Computed values

Compound; Symmetry; Theory; Result
Li₂TcGaH₆; Cm; r2SCAN; "average Bader volume per Li atom 3.8 Å^3; average Bader volume per Tc atom 17.0 Å^3; average Bader volume per Ga atom 22.8 Å^3; average Bader volume per H atom 9.9 Å^3"
AuZnIn₂; Amm2; r2SCAN; "single-crystal elastic constant C44 23.6 GPa; single-crystal elastic constant C55 37.0 GPa; single-crystal elastic constant C66 24.7 GPa"
NiSbAs; Pmn2₁; r2SCAN; "N_3d(EF) of Ni in states/(eV·Ni atom) 0.47; N_5s(EF) of Sb in states/(eV·Sb atom) 0.078; N_5p(EF) of Sb in states/(eV·Sb atom) 0.30; N_4s(EF) of As in states/(eV·As atom) 0.056; N_4p(EF) of As in states/(eV·As atom) 0.34"
SrGaGe; P6₃/mmc; r2SCAN; "Ga-site Vzz 1.92 ×10²¹ V/m²; EFG asymmetry (Ga) 0.00; magnitude of the Ga quadrupole coupling constant 7.95 MHz; highest nuclear quadrupole resonance frequency of gallium 3.97 MHz; Ge-site Vzz -2.68 ×10²¹ V/m²; EFG asymmetry (Ge) 0.00"
KBe₂PH₂; Cmcm; r2SCAN; enthalpy of formation -0.43 eV atom⁻¹
LiPdRhF₆; P3̄1c; r2SCAN; "Li-site Vzz -0.038 ×10²¹ V/m²; EFG asymmetry (Li) 0.00; magnitude of the Li quadrupole coupling constant 0.037 MHz; highest nuclear quadrupole resonance frequency of lithium 0.019 MHz; Rh-site Vzz -2.50 ×10²¹ V/m²; EFG asymmetry (Rh) 0.00"
CuMnPtS4; Imma; r2SCAN+SOC; "MAE/V 0.74 MJ/m³; anisotropy energy E_ani 0.56 meV per magnetic atom"
C₁₀H₁₂FeN₆O₂PdS₄; P1̄; r2SCAN+rVV10; largest sphere-integrated spin magnetic moment 3.58 μ_B
BaMgGaGe₂; I4̄m2; r2SCAN; ρλ product along the least favorable axis 33.1 ×10⁻¹⁶ Ω m²
VNiGe; Pnma; r2SCAN; "per-atom electron population of the occupied Ge(4p) states 3.3; mean energy of the filled germanium 4p states measured from the Fermi level -4.06 eV"
La2RhAl3; R-3m; r2SCAN; "per-atom electron population of the occupied La(5d) states 2.4; mean energy of the filled lanthanum 5d states measured from the Fermi level -2.20 eV; per-atom electron population of the occupied La(4f) states 0.2; mean energy of the filled lanthanum 4f states measured from the Fermi level -1.43 eV; per-atom electron population of the occupied Rh(4d) states 8.4; mean energy of the filled rhodium 4d states measured from the Fermi level -2.27 eV"
Y₂IrGa₃; Cm; r2SCAN; "N_4d(EF) of Y in states/(eV·Y atom) 0.74; N_5d(EF) of Ir in states/(eV·Ir atom) 0.49; N_4s(EF) of Ga in states/(eV·Ga atom) 0.041; N_4p(EF) of Ga in states/(eV·Ga atom) 0.35"